RPBE//r2SCAN+rVV10 gives the reaction Mg* + GaCl3(g) → [1 Ga in Mg's place, with 1 Cl adsorbed]* + MgCl2(g) at a top Mg atom (originally bonded to 5 O) on clean MgO(100) (surface unit cell of 1.41 nm²) (remark: not checked against measurements) a conversion-step reaction energy (negative = exothermic) of 0.65 eV.

HSE06-D3(BJ)//r2SCAN+rVV10 gives the reaction Ti* + 2 BF3(g) → [2 B in Ti's place, with 2 F adsorbed]* + TiF4(g) at a top Ti atom (originally bonded to 5 O) on bare anatase TiO2(101) surface (surface unit cell of 1.55 nm²) (remark: not checked against measurements) a conversion-step reaction energy (negative = exothermic) of -0.05 eV.

RPBE//r2SCAN+rVV10 predicts that the reaction Al* + WF6(g) → [1 W in Al's place, with 3 F adsorbed]* + AlF3(g) at a top Al atom (originally bonded to 3 O) on unmodified α-Al2O3(0001) surface (surface unit cell of 1.37 nm²) (remark: not checked against measurements; the new atom lies far from the old one's site) has a conversion-step reaction energy (negative = exothermic) of -3.77 eV.

r2SCAN+rVV10 gives the reaction Cu* + TiCl4(g) → [1 Ti in Cu's place, with 3 Cl adsorbed]* + CuCl(g) at a top Cu atom (originally bonded to 1 O) on clean Cu2O(111) (surface unit cell of 1.24 nm²) (remark: not checked against measurements; a state may be metastable) a conversion-step reaction energy (negative = exothermic) of -1.16 eV.

HSE06-D3(BJ)//r2SCAN+rVV10 gives the reaction Ga* + SnCl4(g) → [1 Sn in Ga's place, with 1 Cl adsorbed]* + GaCl3(g) at a top Ga atom (originally bonded to 3 O) on clean β-Ga2O3(010) (surface unit cell of 1.37 nm²) (remark: not checked against measurements; the surface is metastable, as it has a lower form) a conversion-step reaction energy (negative = exothermic) of -0.67 eV.

ωB97M-V//r2SCAN+rVV10 gives the reaction Zn* + In(CH3)3(g) → [1 In in Zn's place, with 1 CH3 adsorbed]* + Zn(CH3)2(g) at a top Zn atom (originally bonded to 3 O) on pristine wurtzite ZnO(10-10) (surface unit cell of 1.34 nm²) (remark: not checked against measurements) a conversion-step reaction energy (negative = exothermic) of -0.93 eV.

ωB97M-V//r2SCAN+rVV10 predicts that the reaction Hf* + 2 BF3(g) → [2 B in Hf's place, with 2 F adsorbed]* + HfF4(g) at a top Hf atom (originally bonded to 5 O) on bare amorphous HfO2 surface (surface unit cell of 1.19 nm²) (remark: not checked against measurements; one patch of a glass that a learned potential made) has a conversion-step reaction energy (negative = exothermic) of -2.39 eV.

ωB97M-V//r2SCAN+rVV10 gives the reaction Y* + WCl6(g) → [1 W in Y's place, with 3 Cl adsorbed]* + YCl3(g) at a top Y atom (originally bonded to 5 O) on clean Y2O3(111) surface of the bixbyite phase (surface unit cell of 1.94 nm²) (remark: not checked against measurements) a conversion-step reaction energy (negative = exothermic) of -8.15 eV.